{"formula": "Al3Sc", "sg": "Pm-3m", "case": "He trapped at a vacancy of Sc", "xc": "r²SCAN", "remark": "not checked against measurements", "base-10 logarithm of the number of vacancies per host atom needed to bind half of the helium atoms at 100 °C": -31.8, "base-10 logarithm of the number of vacancies per host atom needed to bind half of the helium atoms at 400 °C": -18.0, "base-10 logarithm of the number of vacancies per host atom needed to bind half of the helium atoms at 800 °C": -11.7}
{"formula": "Rh", "sg": "Fm-3m", "case": "He at a vacancy trap site", "xc": "r2SCAN+rVV10 on rescaled r2SCAN geometries", "remark": "not checked against measurements", "base-10 logarithm of the number of vacancies per host atom needed to bind half of the helium atoms at 100 °C": -48.9, "base-10 logarithm of the number of vacancies per host atom needed to bind half of the helium atoms at 400 °C": -26.7, "base-10 logarithm of the number of vacancies per host atom needed to bind half of the helium atoms at 800 °C": -16.5}
{"formula": "TiN", "sg": "Fm-3m", "case": "V_N–He complex", "xc": "r²SCAN", "remark": "not checked against measurements", "base-10 logarithm of the number of vacancies per host atom needed to bind half of the helium atoms at 100 °C": -22.9, "base-10 logarithm of the number of vacancies per host atom needed to bind half of the helium atoms at 400 °C": -13.3, "base-10 logarithm of the number of vacancies per host atom needed to bind half of the helium atoms at 800 °C": -8.9}